Simulation summary

Formula; Symmetry; System; expt.; Method; Remark; Result
As1 La1 S1 Sr1; R3m, #160; La_Sr[0], vs. pure elements, 28 atoms/cell; -; r2SCAN; -; formation energy -0.35 eV
S1 Sc1 Zr1; P4/nmm, #129; (100) slab, 9.0-Å-thick slab; -; PBEsol; -; density of states within about 0.2 eV of the Fermi level 0.900 states/eV per atom
Hf5AlSn2; C2/c; -; -; rev-vdW-DF2; -; density of states within about 0.4 eV of the Fermi level 0.814 states/eV per atom
D03 Fe3Ge; -; (110) slab, 8.0-Å-thick slab; -; PBEsol; -; work function 4.75 eV
Cu1 O7 Rb4 Si2; P-1, #2; Rb_i[0], simulation box of 28 atoms; -; HLE16; -; "net spin moment of the cell 0.984 μB; largest spin moment on one atom 0.416 μB"
Mg2Sc6N; Fm-3m; neutral N vacancy, 36-atom cell; -; HSE06; -; density of states within about 0.4 eV of the Fermi level 0.770 states/eV per atom
Ca1 F4 Mg1; C2/c, #15; -; -; r2SCAN+D4; -; calculated smallest direct gap 7.971 eV
Te1 Zn1; R-3m, #166; 2D sheet, 2-layer stack; Te1 Zn1 (F-43m): ionisation energy 5.79 eV; PBEsol+D3(BJ); -; ionization energy 5.11 eV
Pt2 S2 Se4 Ti1; P-3m1, #164; Ti_Pt[0], simulation box of 36 atoms; -; vdW-DF2; doubtful: the average over energy may be far from the value at the Fermi level itself, and can even change the other way; density of states within about 0.4 eV of the Fermi level 0.386 states/eV per atom
ordered Ta0.5Nb0.5Ge2; C2/m, #12; Ta_Nb[0], vs. pure elements, 48 atoms/cell; -; r2SCAN+SOC; doubtful: it includes the strain energy of another functional's geometry; formation energy 0.31 eV
La1 Mg2 Pt1; Cmcm, #63; (010) slab, 10.3-Å-thick slab; -; HSE06; doubtful: it includes the strain energy of another functional's geometry; surface energy 0.89 J/m²
Hf1 S2 Se1 Ta1 Te5 Ti2; Pm, #6; -; -; HSE06+D3(BJ); -; density of states within about 0.4 eV of the Fermi level 0.355 states/eV per atom
Na2CrO4; I-42m; (100) surface, 13.8 Å film; -; HSE06; -; electron affinity 3.46 eV
Bi1 La1 O4; C2/c, #15; (001) slab, 4.1-Å-thick slab; -; HSE12; -; ionization energy 7.07 eV
Mo1 Si1 Ta1; Ima2, #46; -; -; r2SCAN+SOC; -; density of states within about 0.2 eV of the Fermi level 0.682 states/eV per atom
ilmenite-type ZnSnO3; -; Pt_Zn, 1 out of 8; -; HSE06; -; "lattice constant a 5.283 Å; lattice constant c 14.42 Å; mean distance from the doped site to its 6 nearest neighbours 2.275 Å; change in volume per atom 3.245 %"
Si-III; -; O_i[0], vs. pure elements, 32 atoms/cell; -; r2SCAN; doubtful: it includes the strain energy of another functional's geometry; formation energy -3.15 eV
Au1 La1 S1 Te1; R-3m, #166; 2D sheet, 2-layer stack; -; HSE06+D3(BJ); doubtful; electron affinity 4.90 eV
LiIrBi2O6; R3; -; -; r2SCAN; -; density of states within about 0.4 eV of the Fermi level 0.446 states/eV per atom
Si1 Ti2; P-62m, #189; -; -; r2SCAN; -; volume 15.7 Å³ per atom
Ni1 O3 Sr1; P63mc, #186; (10-10) slab, 18.5-Å-thick slab; -; LDA+U; -; ionization energy 4.30 eV
YbAl2Ge2; P-3m1; (0001) surface, 6.7 Å film; -; MGGAC; 4f levels left out; ionization energy 4.81 eV
Ga2 Sr1 Y1 Zn2; C2/m, #12; -; -; r2SCAN+SOC; -; density of states within about 0.4 eV of the Fermi level 0.345 states/eV per atom
Mo4 V1; R-3m, #166; (0001) slab, 17.9-Å-thick slab; -; r2SCAN; -; calculated band gap 0.00 eV